DFT results

formula	symmetry	case	theory	result
ordered Si3.5Ge0.5C3	Imm2	under uniaxial strain of +1.6% in the [001] direction, other dimensions fixed	PBE	mean NN distance 1.944 Å; minimum first-shell coordination distance d_min of C 1.890 Å; maximum distance from C to its first-shell neighbors 1.999 Å
CoC2N2S2	-	sheet, +6% uniaxial strain in its plane, at right angles to a shortest lattice vector, other dimensions held	PBE	mean NN distance 1.425 Å; out-of-plane distance between the outermost atoms 2.790 Å; minimum first-shell coordination distance d_min of N 1.182 Å; maximum distance from N to its first-shell neighbors 1.182 Å